{"compound": "a-Ti0.50Si0.50/Si (contact sample 14, dopant: Sb_Si, plane 2, site 1, NN: 4 Si)", "method": "PET-MAD (a learned potential, unrelaxed)", "bulk-to-site segregation energy [eV]": -0.098}
{"compound": "sample 3 of the Si/amorphous Ti0.50Si0.50 junction with Si replaced by Sn at site 4 of the film (neighbour shell of 7 Ti and 3 Si)", "method": "r2SCAN (VASP, relaxed)", "bulk-to-site segregation energy [eV]": 1.19, "change in electron barrier height (ΔΦB,n) [eV]": 0.0167, "excess volume introduced by the dopant [Å3]": 8.83}
{"compound": "oxygen on Ag(111) at +5% strain", "method": "the mean of r2SCAN and BEEF-vdW", "O adsorption energy at 1/4 ML coverage [eV]": -0.636, "adsorption energy of oxygen on increasing the coverage from 1/4 to 1/2 ML [eV]": 0.303, "differential O adsorption energy from 1/2 to 1 ML [eV]": 1.41, "adsorption-induced work-function shift ΔΦ at θ = 1/4 ML [eV]": 1.07, "perpendicular O vibrational frequency at 1/4 ML [cm^-1]": 299, "swap energy of the two topmost layers of the oxygen-covered surface [eV atom⁻¹]": 0.00}
{"compound": "reaction of H2FSi–OH with HF and CH3OH", "method": "OrbMol (a learned potential, on PBE0 structures)", "E_act [eV]": -0.372, "ΔE_rxn [eV]": -0.387}
{"compound": "a (10-13) grain boundary in Ru with S for its roomy atom", "method": "LDA (SIESTA, unrelaxed, basis: double-ζ polarised)", "specific resistance AR [fΩ m²]": 0.5115}
{"compound": "Σ3 twist (110) molybdenum grain boundary with a pair of B impurity atoms occupying interstices 1 and 2", "method": "DFT (r2SCAN)", "ΔE_seg per defect [eV]": -1.38, "grain boundary energy [J/m^2]": -1.39, "excess volume [Å]": 0.551, "specific resistance AR [fΩ m²]": 1.154}
{"compound": "O_ads on Rh(111) (O2 dose 1.5 L, dosing temperature 200 K)", "method": "kinetic Monte Carlo on the mean of r2SCAN and BEEF-vdW", "oxygen coverage θO [ML]": 0.33}
{"compound": "Sb for Si in plane 2 (site 4, with 4 Si as neighbours) at a contact of amorphous Pt0.50Si0.50 on Si, sample 4", "method": "PET-MAD (a learned potential, unrelaxed)", "bulk-to-site segregation energy [eV]": -0.498}